DFT results

According to PBEsol, B2 OsAl has an atomic volume of 13.4 Å³ per atom.